Simulation summary

hexagonal SnZnMg (P63/mmc, #194); PBEsol; lowest optical phonon at the zone centre (negative if imaginary) 54.04 cm⁻¹